W_6 supported on β-Si₃N₄ (101̄0) with 4.5 NH₂ per nm² and 4.5 NH per nm², lowest form found, unreacted with the surface | r2SCAN+rVV10 (remark: this method missed its lab check; rests on an intact structure that is metastable against reacting with the surface) | energy per atom relative to the bulk metal: 3.28 eV | average binding energy per atom of the supported cluster, free-atom reference (positive = bound): 5.08 eV | dissociation energy into adsorbed 4-atom and 2-atom clusters: 6.91 eV | dissociation energy into adsorbed 3-atom and 3-atom clusters: 7.39 eV
Si₃₆N₂₂C₂₈H₅₄ model of a-SiCN:H at 39 at% H, reaction Si-CH3 + H2S → Si-SH + CH4 of one molecule with one Si-CH3 bond, at one 1.88 Å bond picked for a low transition state, with the attacked Si bonded to 1 N and 3 C, and the leaving C to 3 H and 1 Si at angles of 106°, 112° and 116° to the bond | transition-state theory on r2SCAN+rVV10 (remark: not checked against measurements; the glass is a bond-switching model; no tunnelling or back reaction) | common logarithm of the preexponential factor A in s⁻¹ (T = 900 °C, zero-point contribution included): 11.9
Rh(211) with a 1,5-cyclooctadiene adlayer, 1.07 nm² cell, cod: 1,5-cyclooctadiene | r2SCAN+rVV10//rev-vdW-DF2 (remark: not checked against measurements; a forced packing, past saturation; the slab's lower magnetic state isn't used) | average adsorption energy per adsorbate at a coverage of 3.7 nm⁻² (negative if bound): -1.32 eV
CF₃C(O)CC(O)CF(O)O* → CF₃C(O)CCO* + OCFO* on Cu(111) | optB88-vdW//rev-vdW-DF2 (remark: the same calculation in rev-vdW-DF2 missed its lab check) | transition-state energy relative to the adsorbed reactant: 0.48 eV
BO* dissociation to B* and O* on the Ir(111) surface | harmonic transition-state theory on r2SCAN+rVV10//rev-vdW-DF2 (remark: the same calculation in rev-vdW-DF2 missed its lab check on barriers) | decadic logarithm of the forward rate coefficient in s⁻¹ at 200 °C: -11.5 | decadic logarithm of the forward rate coefficient in s⁻¹ at 300 °C: -7.5 | decadic logarithm of the forward rate coefficient in s⁻¹ at 400 °C: -4.7 | log10 of the site-normalized backward rate constant in s⁻¹ at unit coverages, 300 °C: 1.8
methylated a-SiO₂ (SiOCH model) with 2.8 Si-CH₃ and 1.4 OH per nm², PCl3 adsorbed, 1.45 nm² cell | r2SCAN+rVV10 (remark: one patch of a glass that a learned potential made; the slab may have a lower form) | shortest distance from the molecule's Cl to the surface's H: 2.62 Å | q_Bader of the adsorbed molecule: 0.02 e
isolated slab with 8 metal-atom layers built from bulk non-polar Pbcn ZrO₂ in the (111) orientation, indexed on a 5.0 × 5.6 × 5.2 Å cell, bare | r2SCAN+rVV10 (remark: not checked against measurements; the Pbcn crystal isn't quite a minimum; it may have no barrier to the lower form; only metastable) | layer-averaged bond length for cation layer 1 (layer 1 outermost, both faces averaged): 2.067 Å | layer-averaged bond length for cation layer 2 (layer 1 outermost, both faces averaged): 2.096 Å | layer-averaged bond length for cation layer 3 (layer 1 outermost, both faces averaged): 2.095 Å | layer-averaged bond length for cation layer 4 (layer 1 outermost, both faces averaged): 2.096 Å
indium gallium zinc oxide [P2/m, #10], point defect Se_O, Ga and Zn ordered in rows, charge +3, spin 1/2, on the O site with 1 Ga and 3 In at a mean 2.15 Å, about C1 symmetry, nucleus: In with 6 O at 2.14 to 2.22 Å, 4.19 Å from the atom with the most spin | DD-PBE0 on HSE06 geometries (remark: this charge is never the stable one) | NQCC of ¹¹⁵In: 130 MHz | N↑ − N↓ in the atom's Voronoi cell: 0.008 electrons
a-SiBCN (8 at.% H, Si₂₈B₂₄N₅₄C₈H₁₀ supercell), reaction Si-N + NH3 → Si-NH2 + H-N of one molecule with one Si-N bond, lowest found in a search over such bonds | PBE0-D3(BJ) on r2SCAN+rVV10 geometries (remark: the same calculation in r2SCAN+rVV10 missed its lab check on reaction energies; the glass is a bond-switching model; this glass's gap and easiest reactions may be those of defects) | overall reaction energy from the free gas molecule and guest-free glass to the product (negative if downhill): -1.77 eV
amorphous HfO2 with 6.7 OH per nm², surface O atom (bonded to 2 H and Hf; accepting an H bond from O, donating 2 H bonds to O; 1.5 Å below the adsorbate-free surface's top heavy atom) beside reacted hexafluoroacetylacetone (enol) (split into C5HF6O2 (on Hf) and H (on O)), coverage 0.84 per nm² | r2SCAN on r2SCAN+rVV10 geometries (remark: one small patch, and a learned potential made the glass; other products may be lower) | atoms-in-molecules (AIM) charge on O in the ground state: -1.36 e | Bader charge on O in the core-hole state, including the charge of the hole: -0.84 e
H-passivated Si(100)-2×1 with each dimer atom bonded to one H, SiH2I2 adsorbed, 1.18 nm² cell | r2SCAN+rVV10 (remark: not checked against measurements) | molecular adsorption energy (negative if bound): -0.37 eV
Al₂O₃(0001) (α phase, clean surface), C atom (in C3H9Si; bonded to 3 H and Si; C-Si 1.85 Å; one of 2 alike) of the adsorbed product of the step SiMe3Cl → SiMe3* + Cl*, coverage 0.73 per nm² | HSE06 ΔSCF on r2SCAN+rVV10 geometries (remark: not checked against measurements; the product may have lower forms) | C 1s core-electron binding energy shift (ΔCEBE) from the C site with 3 H and one Si as bonded neighbours in an isolated SiMe3Cl molecule: -1.81 eV
SnO2 (P42/mnm) with Nb on 4.17% of the Sn sites (1.1×10²¹ cm⁻³), periodic array of neutral dopants, at the undoped r2SCAN lattice, no spin-orbit coupling | HSE06 on r2SCAN geometries (remark: not checked against measurements) | CB group velocity divided by that of the pristine host, corrected for supercell folding and taken at the level one electron per impurity atom would reach: 0.95 | unfolded CB spectral weight at EF assuming 1 e⁻ per dopant: 96 % | Nb character of the CB (at EF for 1 e⁻ per dopant): 0.4 % | projection of the pristine host conduction band onto the atom the dopant replaces, at the Fermi energy assuming one electron per dopant: 2.3 %
bare W(110), ordered monolayer of the alcohol C12H26O (R-OH → RO* + ½ H2, R = dodecyl), 4.72 molecules per nm², 1 per cell | optB88-vdW on rev-vdW-DF2 geometries (remark: not checked against measurements; noisy by about 0.05 eV) | substrate workfunction (WF) before SAM deposition: 5.07 eV
amorphous In-Ga oxide (In:Ga = 1:2), Ga atom (bonded to 4 O at 1.80 to 1.86 Å), defect-free, quenched sample 1 | LAK on r2SCAN geometries (remark: such values missed their lab check; a learned potential made the glass) | C_Q (e²qQ/h) of ⁷¹Ga: 19.6 MHz
wurtzite Al0.75Sc0.25N with Hf on 6.25% of the cation sites and compensating vacancies on 2.08% of the cation sites, (0001) film at +1% biaxial strain, one quasi-random Al32Sc12Hf3N48 cell | r2SCAN+rVV10 | ρ: 3.921 g/cm^3 | effective frequency of polar phonons polarised perpendicular to c: 600 cm⁻¹ | effective polar phonon frequency along c: 437 cm⁻¹
polar Pca2₁ Hf₀.₅Zr₀.₅O₂ containing Al on 6.25% of cation sites together with compensating O-site vacancies on 1.56% of O sites, (111) film at +2% biaxial strain, one quasi-random Hf15Zr15Al2O63 cell | r2SCAN+rVV10 | effective coordination of O atoms: 3.2 | average bond distance of O to its bonded neighbors: 2.117 Å
gas-phase dissociation SiPhF3⁺ → SiPhF2⁺ + F | ωB97M-V//ωB97X-D3(BJ) (remark: not checked against measurements) | 0 K dissociation energy: 4.55 eV
Nb at the coincidence interface of Mo(110) with N-terminated wurtzite AlN(000-1), one solute atom per 0.84 nm², matched at 6:5 surface cells, rotated by 19.5°, AlN strained by 1.4% and -0.6% | r2SCAN (remark: not checked against measurements; an idealized interface, with no sites tried inside the AlN) | E_seg at the most favorable segregation site, relative to a substitutional site in bulk Mo (negative if bound): -0.45 eV
SiO₂/GaN (polar faces), Ga atom (bonded to 1 H at 1.74 Å and 4 N at 1.97 to 2.08 Å; bonded to the added H; 1.2 Å into the GaN from the interface at the N face (000-1) of GaN) at interstitial H (charge -1; 2.0 Å into the GaN from the interface at the N face (000-1) of GaN) in a stack | r2SCAN ΔSCF on HSE06 geometries (remark: atoms' shifts narrowly missed their lab check; one small model of the interface) | defect-induced shift in the Ga 2p binding energy of the same atom: -0.83 eV
SnCl₃⁻ formation through loss of neutral OAc in DEA to gaseous SnCl₃(OAc) | PBE0-D3(BJ)//ωB97X-D3(BJ) (remark: not checked against measurements) | thermochemical threshold Eth(0 K): -0.62 eV
gaseous SiCl2(OH)2, name: dichlorodihydroxysilane | binary-encounter-Bethe (BEB) theory on Hartree-Fock orbitals with an ωB97M-V threshold (remark: not checked against measurements) | maximum total electron-impact ionization cross section: 11.3 Å² | E(σ_max) for electron-impact ionization: 82 eV
CpTiCl3* + Al(CH₃)₂* → CpTiCl2* + Al(CH₃)₂Cl* on the Al-terminated Al₃Ti(110) surface | harmonic transition-state theory on rev-vdW-DF2 (remark: this method missed its lab check on barriers; an adsorbate has partly split; further bonds break past the saddle) | log10 of the site-normalized backward rate constant in s⁻¹ at unit coverages, 300 °C: 5.7
(111) surface of CaF₂, ligand transfer F* + HBr → Br* + HF, which hands Br to a top Ca atom (originally bonded to 7 F), 1.52 nm² cell | transition-state theory on RPBE//r2SCAN+rVV10 (remark: r2SCAN+rVV10 missed its lab check on barriers; a barrierless path may exist; a higher saddle may lie on the way; the products lie above the transition state; the saddle covers only a later part of the step) | log10 of the reaction rate per free site (s⁻¹) from the gas at 1 Torr and 150 °C: -0.7 | log10 of the reaction rate per free site (s⁻¹) from the gas at 1 Torr and 250 °C: -0.1 | log10 of the reaction rate per free site (s⁻¹) from the gas at 1 Torr and 350 °C: 0.3